DFT results

Q: What does r2SCAN give for Ba<sub>2</sub>Zn<sub>4</sub>Ga<sub>3</sub>Sn [P-4m2]?
A: The Ba 5p electron count per atom (filled states) is 6.0, the barycentre of the filled part of the Ba 5p band referenced to the Fermi energy is -13.40 eV, the Zn 3d electron count per atom (filled states) is 10, the barycentre of the filled part of the Zn 3d band referenced to the Fermi energy is -7.33 eV, the Ga 4s electron count per atom (filled states) is 1.6 and the barycentre of the filled part of the Ga 4s band referenced to the Fermi energy is -5.93 eV.

Task: estimate the r2SCAN result for Rb<sub>3</sub>Ag<sub>2</sub>HgF<sub>9</sub> [P-3m1].
Answer: Rb 4p electron count per atom (filled states) 6.0, barycentre of the filled part of the Rb 4p band referenced to the Fermi energy -9.45 eV, Ag 4d electron count per atom (filled states) 9.4, barycentre of the filled part of the Ag 4d band referenced to the Fermi energy -2.82 eV, Hg 5d electron count per atom (filled states) 9.9 and barycentre of the filled part of the Hg 5d band referenced to the Fermi energy -5.18 eV

Q: What does r2SCAN give for Sc<sub>4</sub>Ir<sub>3</sub>Ga [P4/mmm]?
A: The Sc 3d electron count per atom (filled states) is 1.9, the barycentre of the filled part of the Sc 3d band referenced to the Fermi energy is -2.81 eV, the Ir 5d electron count per atom (filled states) is 8.0, the barycentre of the filled part of the Ir 5d band referenced to the Fermi energy is -3.13 eV, the Ga 4s electron count per atom (filled states) is 1.3 and the barycentre of the filled part of the Ga 4s band referenced to the Fermi energy is -6.97 eV.

Task: estimate the r2SCAN result for YCuSb<sub>2</sub> [P4/nmm].
Answer: Sb 5p electron count per atom (filled states) 3.7 and barycentre of the filled part of the Sb 5p band referenced to the Fermi energy -3.23 eV

Q: What does r2SCAN give for YBeF<sub>5</sub> [C2/c]?
A: The Y 4d electron count per atom (filled states) is 0.9, the mean energy of the filled yttrium 4d states measured from the valence band edge is -1.74 eV, the F 2p electron count per atom (filled states) is 5.6 and the mean energy of the filled fluorine 2p states measured from the valence band edge is -1.16 eV.

Q: What does r2SCAN+U give for Ca<sub>2</sub>VO<sub>4</sub> [P2<sub>1</sub>/c]?
A: The V 3d electron count per atom (filled states) is 3.1, the mean energy of the filled vanadium 3d states measured from the valence band edge is -4.30 eV, the O 2p electron count per atom (filled states) is 5.1 and the mean energy of the filled oxygen 2p states measured from the valence band edge is -4.33 eV.

Task: estimate the r2SCAN result for SrLa<sub>3</sub>Co<sub>8</sub>P<sub>8</sub> [P4/mmm].
Answer: La 5d electron count per atom (filled states) 2.2, La 4f electron count per atom (filled states) 0.2, barycentre of the filled part of the La 4f band referenced to the Fermi energy -1.92 eV, Co 3d electron count per atom (filled states) 8.0, barycentre of the filled part of the Co 3d band referenced to the Fermi energy -2.30 eV and P 3p electron count per atom (filled states) 3.7

Q: What does r2SCAN give for Ca2Pt3Zn [R-3m]?
A: The Pt 5d electron count per atom (filled states) is 9.3, the barycentre of the filled part of the Pt 5d band referenced to the Fermi energy is -3.27 eV, the Zn 3d electron count per atom (filled states) is 10 and the barycentre of the filled part of the Zn 3d band referenced to the Fermi energy is -7.41 eV.